DFT results

## tetragonal NbCoSi (space group P4/nmm)
r2SCAN results
density of states N(E) averaged over approximately E<sub>F</sub> ± 0.4 eV: 0.474 states/eV per atom

## Co<sub>2</sub>NiSi<sub>3</sub>, film with its surfaces parallel to the (11-20) planes, approximately 8 Å thick, {110} in cubic notation, with palladium replacing the outermost cobalt
HSE03+SOC results
density of states N(E) averaged over approximately E<sub>F</sub> ± 0.2 eV: 0.252 states/eV per atom